Calculated properties

Task: estimate the HSE06@PBE result for Si2GeO6 (C222) (+1.6% uniaxial strain along [100], other dimensions held).
Answer: calculated band gap 6.30 eV